Computed values

r²SCAN+rVV10 predicts that the reaction W-O + HCl → W-Cl + H-O of one molecule with one W-O bond in WO3 with an amorphous structure (for one 1.69 Å W–O bond taken as typical, the attacked W having 5 O neighbours and the leaving O having 1 W neighbours) (remark: a learned potential made the glass; its cells are open ones, with large voids; the attacked bond doesn't fully break) has a zero-point energy correction to the transition-state energy relative to the free gas and the empty glass of -0.01 eV and a reaction-energy zero-point correction ΔZPE (free gas and pristine glass as reference) of 0.15 eV.
r²SCAN+rVV10 gives the reaction In-O + H2 → In-H + H-O of one molecule with one In-O bond in In2O3 with an amorphous structure (one representative scissile bond (2.11 Å), attacked In centre bound to 5 O, leaving-group O bound to 4 In at 99°, 117° and 126° to the scissile bond) (remark: a learned potential made the glass; other bonds change too; reducing the cations instead may be far more favourable) a zero-point energy correction to the transition-state energy relative to the free gas and the empty glass of 0.10 eV and a reaction-energy zero-point correction ΔZPE (free gas and pristine glass as reference) of 0.22 eV.
r²SCAN+rVV10 gives the etch step (*O)2SiF2 + HCl(g) → (*O)SiClF2 + *OH (HCl breaking the Si-O back bond; once the site has reacted with 1 HF) on α-cristobalite SiO2(101) with 4.9 NH2 per nm² (supercell cross-section 1.63 nm²) (remark: the surface is metastable, as it has a lower form) a zero-point energy correction to the TS energy with respect to the isolated reactants of 0.06 eV and a zero-point energy correction to the reaction energy relative to the separated reactants of 0.13 eV.